crystal	theory	shortest Si–Al bond length between adsorbate and surface [angstrom]	shortest Si–Ti bond length between adsorbate and surface [angstrom]
silicon adatom on γ-phase TiAl(110) with Al as the outermost layer	rev-vdW-DF2	2.49	2.56